r2SCAN+rVV10 shifted to the HSE06 gap run on CuTc2O8 [P-1, No. 2] finished: onset of direct absorption at 1 per μm = 3.78 eV, calculated onset above band gap = 0.05 eV, onset of direct absorption at 10 per μm = 4.20 eV, direct absorption at 589 nm = 0.00 per μm, efficiency of an ideal solar cell 0.5 μm thick by direct absorption = 0.2 %
DFT (r2SCAN) run on La2YCu2Ga2 [R-3m, No. 166] finished: calculated band gap = 0.00 eV
DFT (r2SCAN) run on Ag5Bi [Cmmm] finished: interband ε2 (0.5 eV) = 66, interband ε2 (0.75 eV) = 63, interband ε2 (1 eV) = 41, interband ε2 (1.25 eV) = 28, interband ε2 (1.5 eV) = 22, interband ε2 (2 eV) = 14
DFT (r2SCAN) run on VRuAs [Pnma, No. 62] finished: nearest neighbours (Ru–As) = 2.39 Å, nearest neighbours (V–As) = 2.63 Å